Computed values

| Crystal | Symmetry | Functional | Result |
|---|---|---|---|
| HfZrRuIr | F4̄3m | DFT-r2SCAN | states at the Fermi level per eV per atom of its element (Hf 5d) 0.41; states at the Fermi level per eV per atom of its element (Zr 4d) 0.51; states at the Fermi level per eV per atom of its element (Ru 4d) 0.48; states at the Fermi level per eV per atom of its element (Ir 5d) 0.44 |
| Co₃RhSe₈ | C2/m | r²SCAN+rVV10 | states at the Fermi level per eV per atom of its element (Co 3d) 0.70; states at the Fermi level per eV per atom of its element (Rh 4d) 0.53; states at the Fermi level per eV per atom of its element (Se 4p) 0.57 |